When wurtzite Al0.75Sc0.25N carrying Be on the cation sublattice at 2.08% site occupancy and O on the anion sublattice at 2.08% site occupancy (stress-free, one quasi-random Al35Sc12BeN47O cell) is calculated with r2SCAN meta-GGA, the static dielectric constant perpendicular to c at fixed strain is 9.02 and the low-frequency dielectric constant for E ∥ c, clamped cell is 12.00.
When the Σ7 (321)[-111] symmetric tilt grain boundary in fcc Au (pulled along its normal at 0 K with the lateral lattice held, 44-site bicrystal 5.1 Å across at its narrowest with boundaries 12 Å apart, 450 eV cutoff) is calculated with DFT (PBEsol) (remark: not checked against measurements; usually a few % past an instability), the theoretical strength σth (maximum normal stress in tension) is 12.8 GPa.
We ran harmonic transition-state theory on r²SCAN+rVV10//rev-vdW-DF2 on the reaction Cu(P(CH3)3)(Cp)* → Cu(cyclo[CCHCHCHCH])(P(CH3)3)* + H* on Al-terminated θ-CuAl2(001) (remark: the same calculation in rev-vdW-DF2 missed its lab check on barriers) and found that its log10 k_fwd (s⁻¹) at 200 °C is 4.2, its log10 k_fwd (s⁻¹) at 300 °C is 5.8, its log10 k_fwd (s⁻¹) at 400 °C is 6.9, its lg(k_rev/s⁻¹) at 300 °C, site-normalised, unit coverages is 3.3 and its log₁₀ of the surface reaction probability per collision from the gas phase at 300 °C is 0.0.
When Al/Ni-terminated NiAl(110) with adsorbed CH3CH2CH2CH3 is calculated with detailed balance with unit sticking on rev-vdW-DF2 (remark: this method missed its lab check on binding energies), the lg(k_des/s⁻¹) at T = 200 °C is 12.1, the lg(k_des/s⁻¹) at T = 300 °C is 12.6 and the lg(k_des/s⁻¹) at T = 400 °C is 12.9.